Calculated properties

We ran DFT (LDA) on cubic ZrPtGe [F-43m] (external pressure of 2 GPa) and found that its theoretical energy band gap is 1.28 eV. When NaLiTa2O4 [P-3m1] is calculated with DFT (PBE), the compression modulus is 158 GPa. When orthorhombic Fe3CoPt4Ni4 [Pmm2] is calculated with DFT (PBEsol), the DOS near EF (about ±0.4 eV) is 0.906 states/eV per atom, the degree of spin polarisation around EF is -52.56 % and the largest local magnetic moment (spin contribution) is 3.149 μ_B. When tetragonal AgBiGe2P4 [I-4] (biaxially strained by -1% in the (001) plane) is calculated with DFT (PBE), the lattice parameter a is 5.934 angstrom, the c lattice constant is 10.87 angstrom, the theoretical density is 5.084 g cm⁻³, the mean NN distance is 2.436 angstrom, the minimum distance from P to its nearest neighbors is 2.359 angstrom and the d_max from P to its first coordination shell is 2.799 angstrom.